DFT results

With r2SCAN+rVV10, we obtain for BN/ZrS₃ bilayer an E_bind of 16.1 meV/Å², an interlayer spacing of 3.39 Å and an interface dipole energy of -0.0879 eV.